Calculated properties

Task: estimate the PET-OMAD-S+D3(BJ) (machine-learned potential) result for titanium orthosilicate (Cmmm).
Answer: bulk modulus B 258 GPa

Task: estimate the r²SCAN result for MoCo2Au2 (P-3m1).
Answer: formation enthalpy 0.27 eV per atom